| Crystal | Symmetry | Functional | DOS at the Fermi level (SOC included) [per eV per atom] |
|---|---|---|---|
| Sc₅GeBi₂ | Pnma | DFT-r2SCAN | 0.70 |